crystal	space group	system	theory	defect formation energy (no ionic relaxation) [eV]	variation of the total magnetic moment [μB]
monoclinic gadolinium sesquioxide	C2/m	neutral Gd vacancy defect (Vac_Gd), Wyckoff position 4i (0.47, 0, 0.19), Gd-rich limit	r²SCAN	14.52	6